| crystal | symmetry | system | method | remark | formation energy (E_F = E_g/2) [eV] |
|---|---|---|---|---|---|
| MgZnSe2 | Pmn21 | Li on Mg's site, in the growth that favours it most | r2SCAN+rVV10 with HSE06 band edges | further charges may be stable | 0.07 |
| SrLaMgTaO6 | #7 | Mg vacancy (V_Mg), in the growth that favours it most | r2SCAN with HSE06 band edges | - | 1.20 |
| CdIn4As4S | #160 | Mg substituting for In (Mg_In), site 3a at 0 0 0.4, in the growth that favours it most | r2SCAN+rVV10 with HSE06 band edges | - | 0.86 |
| barium magnesium carbonate | #148 | Al substituting for Mg (Al_Mg), in the growth that favours it most | r2SCAN with HSE06 band edges | further charges may be stable | 0.50 |
| BiSiSe3 | #148 | As substituting for Se (As_Se), in the growth that favours it most | r2SCAN+rVV10 with HSE06 band edges | - | 0.15 |
| strontium nitrate | #205 | Na substituting for Sr (Na_Sr), in equilibrium with the phases into which the crystal would decompose | r2SCAN with HSE06 band edges | further charges may be stable | 1.80 |
| Sr2Zn2O2SeS | #156 | Li substituting for Sr (Li_Sr), site 1b at 1/3 2/3 0.49, in the growth that favours it most | r2SCAN with HSE06 band edges | further charges may be stable | 1.02 |
| zirconia | #137 | Cu in an interstitial position (Cu_i), in the growth that favours it most | r2SCAN with HSE06 band edges | further charges may be stable | 2.88 |
| In2AlAs3 | I-4m2 | In on Al's site, in the growth that favours it most | r2SCAN+rVV10 with HSE06 band edges | - | -0.03 |
| BaTe | P63/mmc | K on Ba's site, in the growth that favours it most | r2SCAN+rVV10 with HSE06 band edges | further charges may be stable | -0.11 |
| PtIn6Ge2O9 | #225 | N substituting for O (N_O), site 32f at 0.35 0.35 0.35, in the growth that favours it most | r2SCAN with HSE06 band edges | - | 1.36 |
| TmAgSe2 | #19 | Br substituting for Se (Br_Se), site 4a at 0.23 0.58 0.73, in the growth that favours it most | r2SCAN with HSE06 band edges | - | 0.97 |
| Co3InSnS2 | R-3m | Sn vacancy, in the growth that favours it most | r2SCAN with HSE06 band edges | - | 2.65 |
| monocalcium aluminate | #11 | native O interstitial (O_i), in the growth that favours it most | r2SCAN with HSE06 band edges | further charges may be stable | 2.33 |
| Cu2ZnSiTe3S | #8 | S vacancy (V_S), in the growth that favours it most | r2SCAN with HSE06 band edges | - | 2.12 |
| anti-CdCl2-type cesium oxide | - | K substituting for Cs (K_Cs), in the growth that favours it most | r2SCAN+rVV10 with HSE06 band edges | - | 0.23 |
| Ca2CuZn2P3 | #194 | Eu substituting for Ca (Eu_Ca), in the growth that favours it most | r2SCAN with HSE06 band edges | - | 0.02 |
| Cu2CdGeTe4 | I-42m | Ni on Cu's site, in the growth that favours it most | r2SCAN+rVV10 with HSE06 band edges | further charges may be stable | 0.78 |
| Cu2MgTiS4 | I-42m | Zn on Cu's site, in the growth that favours it most | r2SCAN with HSE06 band edges | further charges may be stable | 0.62 |
| rhombohedral germanium telluride | - | Sb substituting for Te (Sb_Te), in the growth that favours it most | r2SCAN+rVV10 with HSE06 band edges | - | 0.43 |
| SrSi7N10 | #7 | Li substituting for Sr (Li_Sr), in the growth that favours it most | r2SCAN with HSE06 band edges | further charges may be stable | 1.72 |
| Na2PbI4 | Cmmm | Eu on Na's site, in the growth that favours it most | r2SCAN+rVV10 with HSE06 band edges | - | 0.26 |
| indium gallium zinc oxide | #160 | Ag substituting for Zn (Ag_Zn), in the growth that favours it most | r2SCAN with HSE06 band edges | - | 1.87 |
| Cu2WO4 | #2 | H in an interstitial position (H_i), in the growth that favours it most | r2SCAN with HSE06 band edges | - | 1.26 |
| BaThBr6 | #51 | Tb substituting for Th (Tb_Th), in the growth that favours it most | r2SCAN+rVV10 with HSE06 band edges | further charges may be stable | 0.58 |
| beta-cesium sulfate | - | Ca substituting for Cs (Ca_Cs), site 4c at 0.33 0.25 0.91, in the growth that favours it most | r2SCAN with HSE06 band edges | further charges may be stable | 1.14 |
| CrVO4-type indium phosphate | - | Nd at the In position, in the growth that favours it most | r2SCAN with HSE06 band edges | - | 1.11 |
| Zr3Sn2Se8 | #12 | native Zr interstitial (Zr_i), in the growth that favours it most | r2SCAN+rVV10 with HSE06 band edges | further charges may be stable | -0.24 |
| ordered CdSiAs0.5P1.5 | #5 | Li substituting for Cd (Li_Cd), in the growth that favours it most | r2SCAN with HSE06 band edges | - | 0.21 |
| CuSi2P3 | Cc | interstitial Si, in the growth that favours it most | r2SCAN with HSE06 band edges | further charges may be stable | 3.61 |
| Bi7Ta3O18 | P1 | interstitial H, in the growth that favours it most | r2SCAN with HSE06 band edges | - | 0.47 |
| La3AgO6 | #10 | F substituting for O (F_O), site 2l at 0.5 0.25 0.5, in equilibrium with the phases into which the crystal would decompose | r2SCAN with HSE06 band edges | further charges may be stable | -0.02 |